{"compound": "La4SbTe7", "space_group": "P-4m2", "system": "V(La)^{×} (next to 9 Te), 24-atom simulation cell, with respect to the elemental phases", "method": "r²SCAN+rVV10", "formation energy [eV]": 6.38}